Crystal  Symmetry  System  Method  Remark  Lowest zone-centre optic mode frequency (negative when imaginary) [1/cm]
Sn3GaN  Cmcm  -  PBEsol  -  -198.3
TiPt2Al  P4/mmm  -3% biaxial strain in the (001) plane  EAM (force field)  doubtful: it relaxed to a cell whose proportions differ from the given one's by over 8%  56.95
CsSnSb  P63mc  -  vdW-DF-C09  -  35.42
wurtzite indium antimonide  -  -  WC  -  26.89
tungsten sulfide (W₅S₆)  P3̄1c, no. 163  -  SevenNet-l3i5 (machine-learned potential)  -  -83.23
Sr4IrAg3  R-3m  -  PET-OMat-S (machine-learned potential)  -  45.56
VPb intermetallic  P2₁3, no. 198  -  HSE06  -  42.85
cobalt platinum silicide (CoPtSi₂)  Pmc2₁, no. 26  -  PBEsol  -  93.00
strontium calcium vanadium oxide (SrCa₃V₂O₈)  Amm2, no. 38  -  SevenNet-0 (machine-learned potential)  -  -101.5
RhPdAs  P-62m  -  PET-OMAD-S (machine-learned potential)  -  72.92
KCu₄Bi₃ intermetallic  P4/mmm, no. 123  -  PET-OMat-S (machine-learned potential)  -  32.87
C₃H₂₀Cl₂N₂O₅Pt  P1̄, no. 2  -  r²SCAN+D3(BJ)  -  -128.5
C10H20N6NiO8S2  P-1  at 0.5 GPa  r²SCAN+D3(BJ)  -  70.78
rubidium magnesium bismuth chloride (RbMgBiCl₆)  P312, no. 149  -  MACE-MPA-0 (machine-learned potential)  -  34.23
C9H8BrNO  P-1  at 8 GPa  MACE-MPA-0+D3(BJ) (machine-learned potential)  -  74.27
palladium platinum carbide (Pd₅PtC₂)  C2, no. 5  -  MACE-MPA-0 (machine-learned potential)  -  54.71